Computed values

amorphous mixed oxide of indium, gallium and zinc in the atomic proportions 2:1:2, O atom (bonded to 2 In, 1 Ga and 1 Zn; 2.69 Å from the defect) at an O vacancy (charge +2; the missing O was bonded to 2 In, 1 Ga and 1 Zn; nearest metals Zn at 2.0 Å, Ga at 2.5 Å, In at 2.6 Å, In at 2.7 Å and Ga at 2.8 Å) by LAK on r2SCAN geometries (remark: such values missed their lab check; a learned potential made the glass) → quadrupole coupling C_Q of ¹⁷O -2.84 MHz
amorphous In-Ga-Zn oxide (In:Ga:Zn = 1:3:2), O atom (bonded to 1 In, 1 Ga and 1 Zn; to 1 In, 1 Ga and 2 Zn without the defect; 3.02 Å from the defect) at an O vacancy with one H 2.5 Å away (charge -1; as H on metal; the missing O was bonded to 2 In, 1 Ga and 1 Zn; the metals nearest to the vacant site are In at 1.8 Å, In at 1.9 Å, Ga at 2.3 Å, Zn at 2.5 Å and Zn at 3.7 Å) by HSE06 on r2SCAN geometries (remark: such values missed their lab check; a learned potential made the glass; metals trap two of the electrons, and in HSE06 such forms are almost never as stable as charge +1) → quadrupole coupling C_Q of ¹⁷O 4.06 MHz
amorphous In-Zn oxide (In:Zn = 1:5), O atom (bonded to 1 In and 2 Zn at 1.90 to 2.15 Å), defect-free, quenched sample 6 by DFT (r2SCAN) (remark: such values missed their lab check; a learned potential made the glass) → quadrupole coupling C_Q of ¹⁷O 4.45 MHz, field-gradient asymmetry η 0.88
a-Ga2O3, O atom (of a hydroxyl; neighbours Ga at 1.96 Å (which has 5 O), Ga at 1.97 Å (6 O), Ga at 2.33 Å (5 O); H at 0.966 Å; 0.97 Å from the defect) at interstitial H (charge -1; as a hydroxyl; nearest metals Ga at 2.5 Å, Ga at 2.6 Å, Ga at 2.9 Å, Ga at 3.2 Å and Ga at 3.2 Å) by LAK on r2SCAN geometries (remark: such values missed their lab check; a learned potential made the glass; it may ionize in a larger cell; metals trap two of the electrons) → quadrupole coupling C_Q of ¹⁷O -7.32 MHz, field-gradient asymmetry η 0.61
amorphous oxide of In and Zn in the atomic ratio 5:1, O atom (bonded to 4 In at 2.15 to 2.22 Å), defect-free, melt-quenched sample 7 by HSE06 on r2SCAN geometries (remark: such values missed their lab check; a learned potential made the glass; the sign means little, as η is near 1) → quadrupole coupling C_Q of ¹⁷O 1.38 MHz
amorphous oxide of Ga and Zn in the atomic ratio 1:5, O atom (bonded to 1 Ga and 2 Zn; 2.57 Å from the defect) at interstitial H (charge -1; as H on metal; nearest metals Zn at 1.6 Å, Zn at 1.6 Å, Zn at 2.8 Å, Zn at 2.9 Å and Zn at 3.2 Å) by HSE06 on r2SCAN geometries (remark: such values missed their lab check; a learned potential made the glass; usually not the lowest form at this charge; includes a lasting rearrangement of the glass) → quadrupole coupling C_Q of ¹⁷O 4.93 MHz
amorphous Ga-Zn oxide (Ga:Zn = 1:1), O atom (bonded to 2 Ga and 1 Zn; 1.84 Å from the defect) at an O vacancy (charge +2; the missing O was bonded to 3 Ga; nearest metals Ga at 1.8 Å, Ga at 1.8 Å, Ga at 2.3 Å, Zn at 3.3 Å and Zn at 3.4 Å) by LAK on r2SCAN geometries (remark: such values missed their lab check; a learned potential made the glass; includes a lasting rearrangement of the glass) → quadrupole coupling C_Q of ¹⁷O 5.52 MHz
amorphous oxide of In and Zn in the atomic ratio 1:1, O atom (neighbours Zn at 2.04 Å (which has 5 O), In at 2.11 Å (6 O), In at 2.18 Å (3 O), In at 2.23 Å (6 O); 3.4 Å from the defect) at an O vacancy (charge 0; the missing O was bonded to 2 In and 2 Zn; nearest metals In at 1.4 Å, Zn at 1.7 Å, In at 2.6 Å, Zn at 2.7 Å and Zn at 3.0 Å) by HSE06 on r2SCAN geometries (remark: such values missed their lab check; a learned potential made the glass; it may ionize in a larger cell) → quadrupole coupling C_Q of ¹⁷O 2.19 MHz, field-gradient asymmetry η 0.33
amorphous oxide of In and Ga in the atomic ratio 1:2, O atom (bonded to 2 In and 2 Ga; 3.16 Å from the defect) at an O vacancy (charge 0; the missing O was bonded to 3 Ga; nearest metals Ga at 1.4 Å, Ga at 1.6 Å, Ga at 2.3 Å, In at 3.2 Å and In at 3.7 Å) by DFT (r2SCAN) (remark: such values missed their lab check; a learned potential made the glass; includes a lasting rearrangement of the glass) → quadrupole coupling C_Q of ¹⁷O 3.30 MHz, field-gradient asymmetry η 0.52
amorphous Ga-Zn oxide (Ga:Zn = 1:2), O atom (bonded to 4 Zn at 1.96 to 2.06 Å), defect-free, quenched sample 3 by DFT (r2SCAN) (remark: such values missed their lab check; a learned potential made the glass) → quadrupole coupling C_Q of ¹⁷O 2.91 MHz, field-gradient asymmetry η 0.76
amorphous In2O3, O atom (bonded to 4 In; 2.59 Å from the defect) at an O vacancy holding one H (charge +1; as H on metal; the missing O was bonded to 4 In; nearest metals In at 2.3 Å, In at 2.4 Å, In at 2.5 Å, In at 2.5 Å and In at 3.0 Å) by LAK on r2SCAN geometries (remark: such values missed their lab check; a learned potential made the glass) → quadrupole coupling C_Q of ¹⁷O -3.04 MHz
amorphous Ga-Zn oxide (Ga:Zn = 5:1), O atom (bonded to 3 Ga; 3.44 Å from the defect) at interstitial H (charge -1; as a hydroxyl; nearest metals Ga at 2.4 Å, Zn at 2.5 Å, Zn at 2.5 Å, Ga at 2.6 Å and Ga at 2.7 Å) by LAK on r2SCAN geometries (remark: such values missed their lab check; a learned potential made the glass; metals trap two of the electrons; includes a lasting rearrangement of the glass) → quadrupole coupling C_Q of ¹⁷O 4.78 MHz
amorphous mixed oxide of indium, gallium and zinc in the atomic proportions 3:2:1, O atom (bonded to 3 In and 1 Zn at 2.02 to 2.34 Å), defect-free, melt-quenched sample 6 by DFT (r2SCAN) (remark: such values missed their lab check; a learned potential made the glass) → quadrupole coupling C_Q of ¹⁷O 2.93 MHz, field-gradient asymmetry η 0.30
amorphous oxide of Ga and Zn in the atomic ratio 2:1, O atom (bonded to 2 Ga and 1 Zn; 3.83 Å from the defect) at interstitial H (charge -1; as H on metal; nearest metals Zn at 1.6 Å, Ga at 1.9 Å, Ga at 2.9 Å, Ga at 2.9 Å and Ga at 3.0 Å) by DFT (r2SCAN) (remark: such values missed their lab check; a learned potential made the glass; usually not the lowest form at this charge) → quadrupole coupling C_Q of ¹⁷O 5.35 MHz, field-gradient asymmetry η 0.23
amorphous mixed oxide of indium, gallium and zinc in the atomic proportions 4:1:1, O atom (bonded to 3 In and 1 Zn; 3.56 Å from the defect) at an O vacancy with one H 3.6 Å away (charge -1; as H on metal; the missing O was bonded to 2 In, 1 Ga and 1 Zn; the metals nearest to the vacant site are Zn at 1.8 Å, In at 1.8 Å, Zn at 2.5 Å, In at 2.7 Å and In at 3.5 Å) by HSE06 on r2SCAN geometries (remark: such values missed their lab check; a learned potential made the glass; it may ionize in a larger cell; metals trap two of the electrons, and in HSE06 such forms are almost never as stable as charge +1) → quadrupole coupling C_Q of ¹⁷O 2.96 MHz
amorphous oxide of In and Zn in the atomic ratio 1:2, O atom (bonded to 1 In and 3 Zn; 3.37 Å from the defect) at an O vacancy holding two H (charge +2; as one H on metal and a hydroxyl; the missing O was bonded to 2 In and 2 Zn; nearest metals In at 2.1 Å, Zn at 2.1 Å, Zn at 2.4 Å, In at 2.8 Å and Zn at 3.0 Å) by DFT (r2SCAN) (remark: such values missed their lab check; a learned potential made the glass) → quadrupole coupling C_Q of ¹⁷O 3.36 MHz, field-gradient asymmetry η 0.10
amorphous oxide of In and Ga in the atomic ratio 1:5, O atom (bonded to 1 In and 2 Ga; 3.31 Å from the defect) at an O vacancy holding one H (charge +1; as H on metal; the missing O was bonded to 1 In and 2 Ga; nearest metals Ga at 1.7 Å, In at 2.2 Å, Ga at 2.8 Å, Ga at 3.0 Å and Ga at 3.3 Å) by LAK on r2SCAN geometries (remark: such values missed their lab check; a learned potential made the glass; includes a lasting rearrangement of the glass; the sign means little, as η is near 1) → quadrupole coupling C_Q of ¹⁷O 4.81 MHz
amorphous In-Ga oxide (In:Ga = 1:1), O atom (bonded to 1 In and 2 Ga at 1.85 to 2.24 Å), defect-free, quenched sample 6 by HSE06 on r2SCAN geometries (remark: such values missed their lab check; a learned potential made the glass) → quadrupole coupling C_Q of ¹⁷O -4.65 MHz
amorphous oxide of In and Zn in the atomic ratio 2:1, O atom (bonded to 2 In and 2 Zn at 1.95 to 2.24 Å), defect-free, melt-quenched sample 8 by DFT (r2SCAN) (remark: such values missed their lab check; a learned potential made the glass) → quadrupole coupling C_Q of ¹⁷O 1.79 MHz, field-gradient asymmetry η 0.83
amorphous mixed oxide of indium, gallium and zinc in the atomic proportions 1:3:6, O atom (bonded to 2 Ga and 1 Zn; 2.94 Å from the defect) at interstitial H (charge +1; as a hydroxyl; nearest metals Ga at 2.4 Å, Zn at 2.6 Å, Zn at 2.6 Å, Ga at 2.8 Å and Zn at 3.1 Å) by LAK on r2SCAN geometries (remark: such values missed their lab check; a learned potential made the glass) → quadrupole coupling C_Q of ¹⁷O 4.02 MHz
amorphous mixed oxide of indium, gallium and zinc in the atomic proportions 1:2:1, O atom (bonded to 1 In, 2 Ga and 1 Zn at 1.88 to 2.21 Å), defect-free, melt-quenched sample 6 by HSE06 on r2SCAN geometries (remark: such values missed their lab check; a learned potential made the glass; the sign means little, as η is near 1) → quadrupole coupling C_Q of ¹⁷O -2.52 MHz
amorphous oxide of In and Ga in the atomic ratio 3:1, O atom (bonded to 2 In and 1 Ga; 2.72 Å from the defect) at interstitial H (charge -1; as a hydroxyl; nearest metals Ga at 2.3 Å, In at 2.6 Å, In at 2.8 Å, Ga at 3.0 Å and In at 3.3 Å) by LAK on r2SCAN geometries (remark: such values missed their lab check; a learned potential made the glass; the structure isn't a minimum in HSE06; it may ionize in a larger cell; metals trap two of the electrons, and in HSE06 such forms are almost never as stable as charge +1; includes a lasting rearrangement of the glass) → quadrupole coupling C_Q of ¹⁷O 4.57 MHz
amorphous In-Ga-Zn oxide (In:Ga:Zn = 1:1:2), O atom (bonded to 1 In, 1 Ga and 1 Zn; 3.90 Å from the defect) at an O vacancy (charge +2; the missing O was bonded to 1 In and 2 Zn; nearest metals Zn at 2.0 Å, Zn at 2.4 Å, In at 2.7 Å, Ga at 3.1 Å and Ga at 3.5 Å) by LAK on r2SCAN geometries (remark: such values missed their lab check; a learned potential made the glass) → quadrupole coupling C_Q of ¹⁷O 5.46 MHz
amorphous In-Ga-Zn oxide (In:Ga:Zn = 2:1:3), O atom (bonded to 2 In, 1 Ga and 1 Zn; 3.84 Å from the defect) at interstitial H (charge -1; as H on metal; nearest metals Zn at 1.9 Å, In at 1.9 Å, Zn at 2.1 Å, Zn at 2.2 Å and In at 3.4 Å) by LAK on r2SCAN geometries (remark: such values missed their lab check; a learned potential made the glass; usually not the lowest form at this charge; includes a lasting rearrangement of the glass) → quadrupole coupling C_Q of ¹⁷O 1.77 MHz
amorphous oxide of In and Zn in the atomic ratio 1:3, O atom (bonded to 1 In and 2 Zn; 2.47 Å from the defect) at interstitial H (charge -1; as H on metal; nearest metals Zn at 1.6 Å, Zn at 1.7 Å, In at 3.0 Å, Zn at 3.0 Å and In at 3.1 Å) by LAK on r2SCAN geometries (remark: such values missed their lab check; a learned potential made the glass; the structure isn't a minimum in HSE06; usually not the lowest form at this charge) → quadrupole coupling C_Q of ¹⁷O 5.14 MHz
non-crystalline InGaZnO4 formed by cooling at 3 kelvin per picosecond, O atom (bonded to 1 In, 1 Ga and 1 Zn; to 1 In, 1 Ga and 2 Zn without the defect; 3.34 Å from the defect) at an O vacancy with one H 2.2 Å away (charge -1; as H on metal; the missing O was bonded to 1 In, 1 Ga and 2 Zn; the metals nearest to the vacant site are Ga at 1.7 Å, Zn at 1.8 Å, Zn at 2.3 Å, In at 2.4 Å and Zn at 2.9 Å) by DFT (r2SCAN) (remark: such values missed their lab check; a learned potential made the glass; metals trap two of the electrons, and in HSE06 such forms are almost never as stable as charge +1) → quadrupole coupling C_Q of ¹⁷O 4.45 MHz, field-gradient asymmetry η 0.60
amorphous mixed oxide of indium, gallium and zinc in the atomic proportions 2:1:1, O atom (bonded to 3 In and 1 Zn; 3.54 Å from the defect) at an O vacancy (charge 0; the missing O was bonded to 2 In, 1 Ga and 1 Zn; nearest metals Ga at 2.2 Å, Zn at 2.2 Å, In at 2.3 Å, In at 2.6 Å and In at 3.0 Å) by LAK on r2SCAN geometries (remark: such values missed their lab check; a learned potential made the glass; includes a lasting rearrangement of the glass) → quadrupole coupling C_Q of ¹⁷O 1.89 MHz
amorphous mixed oxide of indium, gallium and zinc in the atomic proportions 1:4:1, O atom (bonded to 2 Ga and 1 Zn; 2.66 Å from the defect) at interstitial H (charge -1; as H on metal; nearest metals Ga at 1.7 Å, Zn at 1.9 Å, Ga at 2.5 Å, Ga at 2.6 Å and Ga at 3.2 Å) by DFT (r2SCAN) (remark: such values missed their lab check; a learned potential made the glass; usually not the lowest form at this charge) → quadrupole coupling C_Q of ¹⁷O 4.95 MHz, field-gradient asymmetry η 0.42
amorphous In-Ga-Zn oxide (In:Ga:Zn = 3:1:1), O atom (bonded to 1 In, 1 Ga and 1 Zn; 1.72 Å from the defect) at interstitial H (charge -1; as a hydroxyl; nearest metals Ga at 2.4 Å, In at 2.5 Å, In at 2.6 Å, Ga at 2.9 Å and In at 3.1 Å) by LAK on r2SCAN geometries (remark: such values missed their lab check; a learned potential made the glass; it may ionize in a larger cell; metals trap two of the electrons, and in HSE06 such forms are almost never as stable as charge +1; includes a lasting rearrangement of the glass) → quadrupole coupling C_Q of ¹⁷O 4.83 MHz
amorphous mixed oxide of indium, gallium and zinc in the atomic proportions 2:3:1, O atom (bonded to 2 In, 1 Ga and 1 Zn; 2.77 Å from the defect) at an O vacancy (charge 0; the missing O was bonded to 2 In, 1 Ga and 1 Zn; nearest metals In at 1.9 Å, Ga at 2.2 Å, Zn at 2.4 Å, In at 2.8 Å and Ga at 3.5 Å) by HSE06 on r2SCAN geometries (remark: such values missed their lab check; a learned potential made the glass) → quadrupole coupling C_Q of ¹⁷O 3.29 MHz
amorphous oxide of In and Ga in the atomic ratio 2:1, O atom (bonded to 2 In and 2 Ga; 2.65 Å from the defect) at interstitial H (charge -1; as H on metal; nearest metals In at 1.8 Å, Ga at 2.5 Å, Ga at 2.8 Å, Ga at 2.9 Å and Ga at 3.0 Å) by LAK on r2SCAN geometries (remark: such values missed their lab check; a learned potential made the glass; usually not the lowest form at this charge; includes a lasting rearrangement of the glass) → quadrupole coupling C_Q of ¹⁷O -3.66 MHz
amorphous mixed oxide of indium, gallium and zinc in the atomic proportions 5:1:6, O atom (bonded to 1 In and 2 Zn at 1.90 to 2.09 Å), defect-free, melt-quenched sample 6 by HSE06 on r2SCAN geometries (remark: such values missed their lab check; a learned potential made the glass) → quadrupole coupling C_Q of ¹⁷O -3.38 MHz